Calculated properties

Compound, Symmetry, Case, Functional, Result, measured
NiV₃, "Pm-3n, no. 223", -, DFT (PBE), mass per unit volume 6.898 g/cm^3; average nearest-neighbor distance 2.404 Å; lattice parameter a 4.670 Å; ⟨d⟩ from the Ni site to its 12 NNs 2.611 Å, a = 4.708 Å (A15)
GaIn₃P₄, "Pmm2, no. 25", -, DFT (PBEsol), mass per unit volume 4.659 g/cm^3; average nearest-neighbor distance 2.452 Å; lattice parameter a 4.073 Å; b-axis length 8.164 Å; lattice parameter c 5.767 Å; ⟨d⟩ from the P site to its 4 NNs 2.499 Å, -
Sn₂CdZnO₄, "Amm2, no. 38", -, DFT (PBE), mass per unit volume 6.235 g/cm^3; average nearest-neighbor distance 2.130 Å; lattice parameter a 3.249 Å; b-axis length 9.150 Å; lattice parameter c 8.586 Å; ⟨d⟩ from the Zn site to its 4 NNs 2.110 Å, -
ZrHfCr₂N₄, "P2/m, no. 10", -, DFT (PBE), mass per unit volume 8.659 g/cm^3; average nearest-neighbor distance 2.149 Å; lattice parameter a 5.104 Å; b-axis length 3.159 Å; lattice parameter c 5.474 Å; lattice parameter β (conventional cell) 111.0 °, -
Cu₂PN₂Br, "P-6m2, no. 187", -, DFT-LDA, mass per unit volume 6.535 g/cm^3; average nearest-neighbor distance 2.116 Å; lattice parameter a 2.788 Å; lattice parameter c 10.04 Å; ⟨d⟩ from the P site to its 6 NNs 1.989 Å, -
TaBiFeKO₆, "P4mm, no. 99", -, DFT (PBE), mass per unit volume 5.883 g/cm^3; average nearest-neighbor distance 2.079 Å; lattice parameter a 3.851 Å; lattice parameter c 11.05 Å; ⟨d⟩ from the Fe site to its 12 NNs 2.847 Å, -
NbZrN₂, "P4/mmm, no. 123", -, DFT (PBEsol), mass per unit volume 7.913 g/cm^3; average nearest-neighbor distance 2.232 Å; lattice parameter a 3.158 Å; lattice parameter c 4.465 Å; ⟨d⟩ from the Nb site to its 6 NNs 2.233 Å, -
TaNb4C5, Amm2, -, r2SCAN meta-GGA, mass per unit volume 8.781 g/cm^3; average nearest-neighbor distance 2.269 Å; lattice parameter a 2.865 Å; b-axis length 3.056 Å; lattice parameter c 26.46 Å; ⟨d⟩ from the C site to its 6 NNs 2.273 Å, -
Ni₄PdMn₃, "Cmmm, no. 65", -, DFT (PBE), mass per unit volume 8.400 g/cm^3; average nearest-neighbor distance 2.550 Å; lattice parameter a 5.450 Å; b-axis length 10.84 Å; lattice parameter c 3.388 Å; ⟨d⟩ from the Pd site to its 12 NNs 2.632 Å, -
Hf₂SnSiO₈, "Cmm2, no. 35", -, DFT (PBEsol), mass per unit volume 7.836 g/cm^3; average nearest-neighbor distance 1.916 Å; lattice parameter a 6.555 Å; b-axis length 6.607 Å; lattice parameter c 6.183 Å; ⟨d⟩ from the Hf site to its 6 NNs 2.076 Å, -
ZnCa₂F₆, "Immm, no. 71", -, DFT (PBEsol), mass per unit volume 3.908 g/cm^3; average nearest-neighbor distance 2.222 Å; lattice parameter a 3.764 Å; b-axis length 5.287 Å; lattice parameter c 11.08 Å; ⟨d⟩ from the Zn site to its 8 NNs 2.216 Å, -
Al5P2As2Sb, I-4m2, -, DFT (PBEsol), mass per unit volume 3.385 g/cm^3; average nearest-neighbor distance 2.444 Å; lattice parameter a 4.027 Å; lattice parameter c 28.34 Å; ⟨d⟩ from the Al site to its 4 NNs 2.464 Å, -
BAlN₂, "P3m1, no. 156", -, DFT (PBEsol), mass per unit volume 3.341 g/cm^3; average nearest-neighbor distance 1.658 Å; lattice parameter a 2.842 Å; lattice parameter c 9.355 Å; ⟨d⟩ from the B site to its 4 NNs 1.676 Å, -
MgSnN2, I-42d, -, DFT (PBEsol), mass per unit volume 5.091 g/cm^3; average nearest-neighbor distance 2.080 Å; lattice parameter a 4.832 Å; lattice parameter c 9.556 Å; ⟨d⟩ from the Sn site to its 4 NNs 2.075 Å, -
β-pyrochlore Os₂CsO₆, -, (001)-plane biaxial strain: +3%, r2SCAN meta-GGA, mass per unit volume 7.376 g/cm^3; maximum distance from Os to its first-shell neighbors 1.958 Å; strain perpendicular to the (001) plane -2.262 %, -
ZrTe₂, "Cmce, no. 64", -, r²SCAN+D3(BJ), mass per unit volume 6.006 g/cm^3; average nearest-neighbor distance 2.901 Å; lattice parameter a 3.995 Å; b-axis length 6.885 Å; lattice parameter c 13.93 Å; ⟨d⟩ from the Zr site to its 8 NNs 3.172 Å, ZrTe2 (P-3m1): density 6.38 g/cm³